Computed values

PBE0 gives a neutral arsenic vacancy in wurtzite AlAs (space group P6_3mc, #186) (supercell of 48 atoms) a calculated occupied-unoccupied gap of 1.325 eV, a net spin magnetic moment per cell of 1 μ_B and a largest on-site spin moment of 0.128 μ_B.